Calculated properties

Within PBEsol on r²SCAN geometries, Mg solute in Ni3Si (space group No. 221) (rich limits set by the pure elements or spontaneous vacancies, ignoring other compounds) (remark: not checked against measurements) is found to have an activation energy for interstitial diffusion at equilibrium under Ni-rich conditions, referenced to the most stable site of 6.08 eV and an activation energy for interstitial diffusion at equilibrium under Si-rich conditions, referenced to the most stable site of 5.65 eV.
Within RPBE on r²SCAN geometries, Mn solute in CMo2 (space group No. 60) (rich limits set by the pure elements or spontaneous vacancies, ignoring other compounds) (remark: not checked against measurements; this route is in doubt) is found to have an activation energy for interstitial diffusion at equilibrium under Mo-rich conditions, referenced to the most stable site of 4.33 eV and an activation energy for interstitial diffusion at equilibrium under C-rich conditions, referenced to the most stable site of 4.61 eV.